Calculated properties

6-layer WS2 in AbA BcB CaC BcB CaC BcB stacking, anion positions in capital letters, lowest atomic plane first | optB86b-vdW (remark: not checked against measurements) | interlayer spacing between layers 1 and 2 from the bottom (nearest atomic planes) 3.067 angstrom | interlayer spacing between layers 2 and 3 from the bottom (nearest atomic planes) 3.065 angstrom | interlayer spacing between layers 3 and 4 from the bottom (nearest atomic planes) 3.065 angstrom | interlayer spacing between layers 4 and 5 from the bottom (nearest atomic planes) 3.066 angstrom | interlayer spacing between layers 5 and 6 from the bottom (nearest atomic planes) 3.067 angstrom